Computed values

| formula | symmetry | system | theory | remark | substitution energy [eV] |
|---|---|---|---|---|---|
| orthorhombic iron tetraboride | - | substitutional Al on the B site (6-fold site), 1 of 32 replaced | r2SCAN meta-GGA | - | 2.55 |
| Fe4Al3Si | P4/mmm | Ge substituting for Al (14-fold site), 1 in 12 | MACE-MPA-0 (machine-learned potential) | - | 0.52 |
| trigonal magnesium scandium selenide (MgScSe2) | P-3m1 | substitutional Cl on the Se site (next to 3 Mg and 3 Sc), 1 of 18 replaced | SevenNet-0 (machine-learned potential) | - | 0.51 |
| Ga8PAs6Sb | Pm | Sn substituting for As (site 6 of 6), 1 in 12 | DFT-LDA | doubtful: it includes the strain energy of another functional's geometry | 1.38 |
| tetragonal tin titanium oxide (Sn2TiO4) | P42/mbc | substitutional Sc on the Sn site, 1 of 8 replaced | GGA-PBEsol | - | -3.11 |
| orthorhombic scandium selenide (Sc3Se2) | Pnma | substitutional In on the Sc site (site 2 of 3), 1 of 24 replaced | GGA-PBEsol | - | 1.60 |
| 8H-zinc sulfide | P63mc | substitutional Bi on the S site (site 1 of 4), 1 of 32 replaced | GGA-PBEsol | - | 3.66 |
| hexagonal V-Ir-Pt compound V2Ir3Pt3 | P-6m2 | substitutional Mo on the vanadium site (site 2 of 2), 1 of 6 replaced | vdW-DF-C09 | doubtful: it includes the strain energy of another functional's geometry | 0.79 |
| Ti4SiC2S | P-6m2 | B substituting for C, 1 in 8 | r2SCAN meta-GGA | - | 0.99 |
| rhombohedral molybdenum diboride | - | substitutional Br on the B site (site 1 of 2), 1 of 16 replaced | WC | doubtful: it includes the strain energy of another functional's geometry | 5.40 |
| ZnSiO3 | Ibam | Se substituting for O (site 1 of 3), 1 in 24 | r²SCAN+D4 | - | 3.35 |
| hexagonal Au-Ag compound Au2Ag7 | P-62m | substitutional Zn on the Ag site (11-fold site), 1 of 21 replaced | PET-OMat-S (machine-learned potential) | - | -0.27 |
| monoclinic tantalum niobium molybdenum carbide (Ta5Nb2MoC8) | C2/m | substitutional Ti on the Ta site (site 1 of 4), 1 of 10 replaced | r2SCAN meta-GGA | - | -0.98 |
| tetragonal Ti-Ta-Sn compound TiTaSn4 | I4/mcm | substitutional Bi on the Ta site, 1 of 4 replaced | GGA-PBEsol | - | 1.14 |
| orthorhombic W-Ir-Pt compound W2Ir5Pt | Amm2 | substitutional Rh on the Ir site (site 2 of 3), 1 of 20 replaced | r²SCAN+SOC | doubtful: it includes the strain energy of another functional's geometry | -0.07 |
| rhombohedral In6PAs5 | R3 | substitutional Sn on the As site (site 2 of 3), 1 of 20 replaced | r2SCAN meta-GGA | doubtful | 1.74 |